| formula | space group | system | functional | shortest O-Si interatomic distance [Å] | O off-site displacement [Å] |
|---|---|---|---|---|---|
| NiSi (nickel monosilicide) | Pnma, no. 62 | defect complex of Ga_Si with off-centre O_Ni, MnP-type, 96-site supercell, pair separation 1.96 Å, lattice-site separation 2.36 Å, no common host neighbors, O coordinated by 2 Si | r2SCAN | 1.75 | 1.08 |